Formula; Case; Functional; Remark; Result
freestanding (001)-oriented ZrO2 thin film 4 cation layers thick, cut from the ferroelectric orthorhombic Pca2_1 phase; polar axis c, with 2 × (O replaced by 2 F) on each face per 27 Å² cell, faces named by its polarization as cut; one-shot HSE06 on r2SCAN+rVV10 orbitals and geometries; "not checked against measurements; the film left that phase as it relaxed, and what it became depends on the search; rough, as the bare film leaves this phase"; surface reaction energy for HF on the bare film, per O swapped for 2 F with H2O eliminated (negative if downhill) -2.346 eV
isolated slab with 4 metal-atom layers built from bulk P42/nmc HfO2 in the (110) orientation; indexed on a 3.6 × 3.6 × 5.2 Å cell, with 2 H2O taken up on each face per 26 Å² cell; PBEsol on r2SCAN+rVV10 geometries; "the same calculation in r2SCAN+rVV10 missed its lab check; the bare film was held to its symmetry"; ΔE_ads per H2O vs. the bare slab (exothermic if negative) -2.009 eV